compound	space group	system	measured	method	remark	result
TlSn2Br5	I4/mcm	-	-	r2SCAN+rVV10	-	formation energy -0.89 eV/atom
Li3AlN2	Pn-3m	-	Li3AlN2 (Ia-3): band gap 4.4 eV (direct)	r²SCAN	-	calculated least direct gap 2.94 eV
BaMg2Ag2	I4/mmm	-	-	GGA-PBE	-	magnetic moment 0.00 μB/atom
TaBS4	I41/a	-	-	r²SCAN	-	formation energy -0.52 eV/atom
Y3Co6Sn5	Immm	-	-	GGA-PBE	-	formation energy -0.35 eV/atom
LaCrAsO	P4/nmm	-	-	r²SCAN	-	density 6.19 g/cm³; energy above competing phases -25 meV/atom; cohesive energy 5.31 eV/atom; states at Fermi level 0.51 per eV per atom
FeAuF4	Pmna	-	-	r2SCAN+U	-	magnetic moment 0.00 μB/atom
RbBiF6	R-3	-	-	r²SCAN	-	density 3.23 g/cm³; cohesive energy 3.40 eV/atom
Mn(OH)Cl	Pmn21	-	-	r2SCAN+U+rVV10	-	magnetic moment 0.00 μB/atom
Fe3IrSb8	P2/m	-	-	r²SCAN	-	formation energy -0.03 eV/atom
LuB3O6	Ibam	-	-	r²SCAN	-	calculated band gap 5.67 eV
Ba4Hg5O8I2	C2/m	-	-	r²SCAN	-	density 6.85 g/cm³; energy above competing phases 46 meV/atom; cohesive energy 3.43 eV/atom
RbTlS	P63/mmc	-	-	HSEsol	-	calculated least direct gap 2.38 eV; density 6.14 g/cm³
Tl2HgO2	C2/m	-	-	an optimally tuned hybrid (PBE-based)	-	tuned share of exact exchange at short range 15.6 %; spread of the Wannier function that it's tuned on 1.64 Å²
Na2Ba(CO3)2	R-3	-	-	r2SCAN+rVV10	-	volume 13.5 Å³/atom
Be2PdS3	P42/mmc	-	-	HSE06	-	calculated band gap 2.49 eV
Ca5Mn4O10	C2	gap: HSE06, wavelength: 589, thickness: 500	-	r2SCAN+U	-	calculated Kane energy of the transition across the least direct gap 0.07 eV
Mn7PoO12	Pmm2	-	-	r²SCAN	-	magnetic moment 1.45 μB/atom
BaN2	Pa-3	-	-	GGA-PBE	-	calculated band gap 0.28 eV
K4CdP2	R-3m	-	-	r²SCAN	-	formation energy -0.47 eV/atom
LuScFe4	F-43m	-	-	r²SCAN	-	magnetic moment 1.18 μB/atom
K2Hg5Cl12	F-43m	-	-	r2SCAN+rVV10	-	formation energy -0.96 eV/atom
Ba3Ge2O4Te3	R3m	-	band gap 2.08 eV (trigonal)	DD-r2SCANH with spin-orbit coupling	-	calculated band gap 2.91 eV
CsLaSe2	R-3m	-	-	HSE06	-	calculated least direct gap 3.24 eV
monoclinic GeP	C2/m	-	-	r²SCAN	-	shear modulus 20 GPa; Young's modulus 47 GPa
RbCaAlF6	F-43m	-	-	HSE06	-	calculated band gap 9.59 eV
NaCuCl2	I-42d	-	-	GGA-PBE	-	volume 24.6 Å³/atom
BaAl2O(BO3)2	R32	-	-	HSE06	-	formation energy -2.96 eV/atom
Tl3GdO4	R-3m	-	-	r²SCAN	-	density 10.16 g/cm³; energy above competing phases 79 meV/atom; cohesive energy 4.29 eV/atom
Ca4IrO6	R-3c	-	-	r²SCAN	the magnetic order is undecided	magnetic moment 0.09 μB/atom
CsBiW2O8	P-3	-	-	r²SCAN	-	magnetic moment 0.00 μB/atom
RbCuF4	I4/mcm	-	-	r²SCAN	-	formation energy -2.14 eV/atom